DFT results

With RPBE on r²SCAN geometries, we obtain for Si dissolved in ScAl (#221) (Δμi ≤ 0 and vacancy E_f ≥ 0 as the only bounds on the rich limits, no limits from other compounds) (remark: the same calculation in r2SCAN missed its lab check; may not be converged with the cell's size; this route is in doubt) an equilibrium activation energy Q for diffusion via Sc vacancies in the Sc-rich limit, measured from its lowest-energy site of 3.95 eV and an equilibrium activation energy for diffusion by the Sc vacancy mechanism, relative to its most stable site (Al-rich limit) of 1.35 eV.